Computed values

1. NiRhRu2 (P3m1): r²SCAN resistivity times mean free path, ρλ (in the basal plane) 5.438 10⁻¹⁶ Ω m², resistivity times mean free path, ρλ (along c) 6.072 10⁻¹⁶ Ω m²
2. Cu, +1.6% biaxial strain in the (001) plane: RPBE resistivity times mean free path, ρλ (in the basal plane) 6.941 10⁻¹⁶ Ω m², resistivity times mean free path, ρλ (along c) 7.060 10⁻¹⁶ Ω m², mean in-plane stress, positive in tension 1.460 GPa
3. AgCd (Pm-3m), -1.2% uniaxial strain along [111]: PBEsol resistivity times mean free path, ρλ (in the basal plane) 8.994 10⁻¹⁶ Ω m², resistivity times mean free path, ρλ (along c) 8.789 10⁻¹⁶ Ω m², energy relative to the unstrained cell 0.952 meV/atom, uniaxial stress, positive in tension -1.628 GPa
4. B11 TiAu (P4/nmm): r²SCAN resistivity times mean free path, ρλ (in the basal plane) 11.29 10⁻¹⁶ Ω m², resistivity times mean free path, ρλ (along c) 27.02 10⁻¹⁶ Ω m²
5. CTaTi (R3m): r²SCAN resistivity times mean free path, ρλ (in the basal plane) 11.77 10⁻¹⁶ Ω m², resistivity times mean free path, ρλ (along c) 7.704 10⁻¹⁶ Ω m²
6. Li (Im-3m), +1.6% biaxial strain in the (001) plane: WC resistivity times mean free path, ρλ (in the basal plane) 9.389 10⁻¹⁶ Ω m², resistivity times mean free path, ρλ (along c) 9.262 10⁻¹⁶ Ω m²
7. C2SiTa (R-3m): LDA resistivity times mean free path, ρλ (in the basal plane) 11.75 10⁻¹⁶ Ω m², resistivity times mean free path, ρλ (along c) 8.655 10⁻¹⁶ Ω m²
8. hcp Cd (P63/mmc): r²SCAN resistivity times mean free path, ρλ (in the basal plane) 12.49 10⁻¹⁶ Ω m², resistivity times mean free path, ρλ (along c) 12.45 10⁻¹⁶ Ω m²
9. CHfN2Ti2 (P-3m1): PBEsol resistivity times mean free path, ρλ (in the basal plane) 8.218 10⁻¹⁶ Ω m², resistivity times mean free path, ρλ (along c) 12.20 10⁻¹⁶ Ω m², Poisson's ratio (Hill average) 0.215, longitudinal speed of sound in a polycrystal 7.804 km/s, transverse speed of sound in a polycrystal 4.704 km/s, elastic Debye temperature 712.1 K
10. AlB2-type B2Nb (P6/mmm): r²SCAN resistivity times mean free path, ρλ (in the basal plane) 6.125 10⁻¹⁶ Ω m², resistivity times mean free path, ρλ (along c) 5.877 10⁻¹⁶ Ω m²
11. γ-AlTi (P4/mmm): PBE resistivity times mean free path, ρλ (in the basal plane) 8.262 10⁻¹⁶ Ω m², resistivity times mean free path, ρλ (along c) 10.36 10⁻¹⁶ Ω m²
12. PtRu2 (P-3m1): PBEsol resistivity times mean free path, ρλ (in the basal plane) 3.866 10⁻¹⁶ Ω m², resistivity times mean free path, ρλ (along c) 8.274 10⁻¹⁶ Ω m²
13. rock-salt AsSn (Fm-3m), +2% uniaxial strain along [001], other dimensions held: PBEsol resistivity times mean free path, ρλ (in the basal plane) 9.318 10⁻¹⁶ Ω m², resistivity times mean free path, ρλ (along c) 9.390 10⁻¹⁶ Ω m², energy relative to the unstrained cell 4.406 meV/atom, uniaxial stress, positive in tension 2.976 GPa
14. HfZn3 (I4/mmm), on the lattice of HfAl3: r²SCAN resistivity times mean free path, ρλ (in the basal plane) 8.235 10⁻¹⁶ Ω m², resistivity times mean free path, ρλ (along c) 7.010 10⁻¹⁶ Ω m²
15. Al2TaW (P4/mmm), on the lattice of TiTaAl2: PBEsol resistivity times mean free path, ρλ (in the basal plane) 7.785 10⁻¹⁶ Ω m², resistivity times mean free path, ρλ (along c) 9.307 10⁻¹⁶ Ω m²
16. Ge2MoSi2W (P4/mmm): PBEsol resistivity times mean free path, ρλ (in the basal plane) 53.33 10⁻¹⁶ Ω m², resistivity times mean free path, ρλ (along c) 36.62 10⁻¹⁶ Ω m², Poisson's ratio (Hill average) 0.175, longitudinal speed of sound in a polycrystal 6.757 km/s, transverse speed of sound in a polycrystal 4.241 km/s, elastic Debye temperature 575.9 K
17. rock-salt CNb (Fm-3m), +3% biaxial strain in the (001) plane, other dimensions held: PBEsol resistivity times mean free path, ρλ (in the basal plane) 7.410 10⁻¹⁶ Ω m², resistivity times mean free path, ρλ (along c) 7.241 10⁻¹⁶ Ω m², energy relative to the unstrained cell 47.17 meV/atom, mean in-plane stress, positive in tension 20.95 GPa
18. HfPtRuSi2 (I-4m2): PBEsol resistivity times mean free path, ρλ (in the basal plane) 16.22 10⁻¹⁶ Ω m², resistivity times mean free path, ρλ (along c) 9.451 10⁻¹⁶ Ω m², Poisson's ratio (Hill average) 0.306, longitudinal speed of sound in a polycrystal 5.425 km/s, transverse speed of sound in a polycrystal 2.865 km/s, elastic Debye temperature 384.8 K
19. NTi, +3.6% uniaxial strain along [001], other dimensions held: PBE resistivity times mean free path, ρλ (in the basal plane) 6.056 10⁻¹⁶ Ω m², resistivity times mean free path, ρλ (along c) 6.321 10⁻¹⁶ Ω m², energy relative to the unstrained cell 19.89 meV/atom, uniaxial stress, positive in tension 16.99 GPa
20. C2NNbTi2 (I4mm): PBEsol resistivity times mean free path, ρλ (in the basal plane) 8.732 10⁻¹⁶ Ω m², resistivity times mean free path, ρλ (along c) 8.563 10⁻¹⁶ Ω m², Poisson's ratio (Hill average) 0.214, longitudinal speed of sound in a polycrystal 9.617 km/s, transverse speed of sound in a polycrystal 5.803 km/s, elastic Debye temperature 882.9 K
21. Ir, +3% biaxial strain in the (001) plane: optB86b-vdW resistivity times mean free path, ρλ (in the basal plane) 3.638 10⁻¹⁶ Ω m², resistivity times mean free path, ρλ (along c) 4.142 10⁻¹⁶ Ω m², energy relative to the unstrained cell 48.04 meV/atom, mean in-plane stress, positive in tension 16.85 GPa
22. hcp Y (P6_3/mmc): PBE+rVV10L resistivity times mean free path, ρλ (in the basal plane) 14.91 10⁻¹⁶ Ω m², resistivity times mean free path, ρλ (along c) 6.377 10⁻¹⁶ Ω m²
23. L10 AgPd (P4/mmm): rVV10 resistivity times mean free path, ρλ (in the basal plane) 8.942 10⁻¹⁶ Ω m², resistivity times mean free path, ρλ (along c) 12.96 10⁻¹⁶ Ω m²
24. fcc Ca (Fm-3m), -4.5% biaxial strain in the (001) plane, other dimensions held: r²SCAN resistivity times mean free path, ρλ (in the basal plane) 12.85 10⁻¹⁶ Ω m², resistivity times mean free path, ρλ (along c) 13.08 10⁻¹⁶ Ω m², energy relative to the unstrained cell 22.74 meV/atom, mean in-plane stress, positive in tension -2.052 GPa
25. AlB2-type B2Ta: PBEsol resistivity times mean free path, ρλ (in the basal plane) 5.866 10⁻¹⁶ Ω m², resistivity times mean free path, ρλ (along c) 5.668 10⁻¹⁶ Ω m²
26. AgSb (P-6m2): PBEsol resistivity times mean free path, ρλ (in the basal plane) 7.976 10⁻¹⁶ Ω m², resistivity times mean free path, ρλ (along c) 11.23 10⁻¹⁶ Ω m²
27. β-Sn, at 3 GPa: r²SCAN resistivity times mean free path, ρλ (in the basal plane) 8.136 10⁻¹⁶ Ω m², resistivity times mean free path, ρλ (along c) 9.135 10⁻¹⁶ Ω m²
28. CHf2O (R-3m): r²SCAN resistivity times mean free path, ρλ (in the basal plane) 9.172 10⁻¹⁶ Ω m², resistivity times mean free path, ρλ (along c) 31.62 10⁻¹⁶ Ω m²
29. β-AlLi, -1% biaxial strain in the (001) plane: PBE resistivity times mean free path, ρλ (in the basal plane) 37.26 10⁻¹⁶ Ω m², resistivity times mean free path, ρλ (along c) 28.57 10⁻¹⁶ Ω m², energy relative to the unstrained cell 0.545 meV/atom, mean in-plane stress, positive in tension -0.601 GPa
30. ε-TiH2 (I4/mmm), at 2.5 GPa: PBEsol resistivity times mean free path, ρλ (in the basal plane) 15.89 10⁻¹⁶ Ω m², resistivity times mean free path, ρλ (along c) 13.75 10⁻¹⁶ Ω m²
31. CTiV (R3m), on the lattice of ZrTiC: r²SCAN resistivity times mean free path, ρλ (in the basal plane) 9.343 10⁻¹⁶ Ω m², resistivity times mean free path, ρλ (along c) 10.14 10⁻¹⁶ Ω m²
32. CaF2-type NiSi2, -0.75% uniaxial strain along [001]: PBE resistivity times mean free path, ρλ (in the basal plane) 12.47 10⁻¹⁶ Ω m², resistivity times mean free path, ρλ (along c) 12.93 10⁻¹⁶ Ω m², energy relative to the unstrained cell 0.107 meV/atom, uniaxial stress, positive in tension -0.351 GPa